formula  functional  remark  result
In$_{0.75}$Al$_{0.25}$As$_{0.3125}$P$_{0.125}$Sb$_{0.5625}$/Hg$_{0.3125}$Mg$_{0.6875}$Se$_{0.1875}$Te$_{0.8125}$ heterostructure, coherently strained to (110)-oriented MgSe$_{0.1875}$Te$_{0.8125}$  HSE06 + SOC  -  valence band step from Hg$_{0.3125}$Mg$_{0.6875}$Se$_{0.1875}$Te$_{0.8125}$ to In$_{0.75}$Al$_{0.25}$As$_{0.3125}$P$_{0.125}$Sb$_{0.5625}$ 0.809 eV; computed band gap E$_{g}$ of In$_{0.75}$Al$_{0.25}$As$_{0.3125}$P$_{0.125}$Sb$_{0.5625}$ 0.211 eV; computed band gap E$_{g}$ of Hg$_{0.3125}$Mg$_{0.6875}$Se$_{0.1875}$Te$_{0.8125}$ 1.58 eV
Ga$_{0.5625}$Al$_{0.4375}$N/Ga$_{0.0625}$Al$_{0.9375}$N heterostructure, coherently strained to (0001)-oriented AlN  HSE06 + SOC  this method failed a lab check: barrier for holes  valence band step from Ga0.0625Al0.9375N to Ga0.5625Al0.4375N 0.451 eV
β-Al0.75Ga1.25O3/β-Al0.5Ga1.5O3 on β-Ga2O3(−201)  a dielectric-dependent hybrid + SOC  this method failed a lab check: barrier for holes  valence band step from β-Al$_{0.5}$Ga$_{1.5}$O$_{3}$ to β-Al$_{0.75}$Ga$_{1.25}$O$_{3}$ -0.0866 eV
Mg$_{0.875}$Hg$_{0.125}$S/GaAs$_{0.1875}$P$_{0.4375}$Sb$_{0.375}$ heterostructure, coherently strained to (110)-oriented GaAs  HSE06 + SOC  -  valence band step from GaAs0.1875P0.4375Sb0.375 to Mg0.875Hg0.125S -2.41 eV; computed band gap E$_{g}$ of Mg0.875Hg0.125S 3.42 eV; computed band gap E$_{g}$ of GaAs$_{0.1875}$P$_{0.4375}$Sb$_{0.375}$ 1.21 eV
β-In0.5Ga1.5O3/β-In0.25Ga1.75O3 on β-Al0.25In0.25Ga1.5O3(001)  a dielectric-dependent hybrid + SOC  this method failed a lab check: barrier for holes  valence band step from β-In$_{0.25}$Ga$_{1.75}$O$_{3}$ to β-In$_{0.5}$Ga$_{1.5}$O$_{3}$ 0.0544 eV
β-AlGaO$_{3}$/β-Ga$_{0.5}$Al$_{1.5}$O$_{3}$ heterostructure, coherently strained to (010)-oriented β-Al$_{0.25}$Ga$_{1.75}$O$_{3}$  a dielectric-dependent hybrid + SOC  this method failed a lab check: barrier for holes  valence band step from β-Ga0.5Al1.5O3 to β-AlGaO3 0.120 eV
LaAl0.5Ga0.5O3/NaTaO3 on NaTaO3(001)  a dielectric-dependent hybrid + SOC  -  valence band step from NaTaO$_{3}$ to LaAl$_{0.5}$Ga$_{0.5}$O$_{3}$ 0.314 eV; computed band gap E$_{g}$ of LaAl$_{0.5}$Ga$_{0.5}$O$_{3}$ 5.70 eV; computed band gap E$_{g}$ of NaTaO$_{3}$ 4.48 eV
ZnO/Mg0.375Zn0.625O on Cd0.125Zn0.875O(0001)  HSE06 + SOC  this method failed a lab check: barrier for holes  valence band step from Mg$_{0.375}$Zn$_{0.625}$O to ZnO 0.354 eV